{"compound": "BiTe2S6", "space_group": "C2/m", "method": "vdW-DF-cx", "ΔEf [eV/atom]": -0.02}
{"compound": "Ca4Au5Ge3", "space_group": "P-6m2", "method": "r2SCAN meta-GGA", "ΔEf [eV/atom]": -0.75}
{"compound": "Ti3V3Si2B", "space_group": "P-62m", "method": "r2SCAN meta-GGA", "ΔEf [eV/atom]": -0.66}
{"compound": "Sr4Fe4O11", "space_group": "Cmmm", "method": "r2SCAN meta-GGA", "ΔEf [eV/atom]": -2.35}
{"compound": "Mg4Te3S", "space_group": "R3m", "method": "r2SCAN+rVV10", "ΔEf [eV/atom]": -1.13}
{"compound": "BaPH", "space_group": "R3m", "method": "HSE06+D3", "ΔEf [eV/atom]": -0.90}
{"compound": "La3OsSi2", "space_group": "Pnma", "method": "r2SCAN meta-GGA", "ΔEf [eV/atom]": -0.63}
{"compound": "Sc4In2O", "space_group": "I4/mmm", "method": "HSE06 hybrid DFT", "ΔEf [eV/atom]": -1.18}
{"compound": "Cs2OsO5", "space_group": "Fmm2", "method": "r2SCAN meta-GGA", "ΔEf [eV/atom]": -1.50}
{"compound": "Zr3Co3Tl", "space_group": "Cmcm", "method": "r2SCAN meta-GGA", "ΔEf [eV/atom]": -0.11}
{"compound": "Pr4N3Br", "space_group": "P63/mmc", "method": "r2SCAN meta-GGA", "ΔEf [eV/atom]": -1.56}
{"compound": "Ga4GeSb2Se", "space_group": "I-4", "method": "r2SCAN+rVV10", "ΔEf [eV/atom]": -0.26}
{"compound": "CuFeO3", "space_group": "C2/m", "method": "r2SCAN+U", "ΔEf [eV/atom]": -1.03}
{"compound": "RbNaMg3O4", "space_group": "Cm", "method": "r2SCAN meta-GGA", "ΔEf [eV/atom]": -2.33}
{"compound": "KSnO2", "space_group": "P-1", "method": "r2SCAN+rVV10", "ΔEf [eV/atom]": -1.77}
{"compound": "ThNbSi3", "space_group": "P63/mmc", "method": "r2SCAN meta-GGA", "ΔEf [eV/atom]": -0.67}
{"compound": "zinc-blende beryllium selenide", "space_group": "F-43m", "method": "HSE06 hybrid DFT", "ΔEf [eV/atom]": -0.94}
{"compound": "HfGe2", "space_group": "Cmcm", "method": "r2SCAN+rVV10", "ΔEf [eV/atom]": -0.52}
{"compound": "Ho2Pt2O7 pyrochlore", "method": "r2SCAN meta-GGA", "ΔEf [eV/atom]": -2.28}
{"compound": "Ca2VCl6", "space_group": "C2/m", "method": "r2SCAN+U+rVV10", "ΔEf [eV/atom]": -2.32}
{"compound": "X2-scandium monosilicate", "space_group": "C2/c", "method": "PBE0", "ΔEf [eV/atom]": -3.45}
{"compound": "α-manganese monoarsenide", "space_group": "P63/mmc", "expt.": "formation enthalpy = -13.7 kcal/mol (298 K)", "method": "r2SCAN meta-GGA", "ΔEf [eV/atom]": -0.45}
{"compound": "V3WAl2C2", "space_group": "P3m1", "method": "r2SCAN+rVV10", "ΔEf [eV/atom]": -0.46}
{"compound": "eitelite Na2Mg(CO3)2", "method": "HSE06 hybrid DFT", "ΔEf [eV/atom]": -1.95}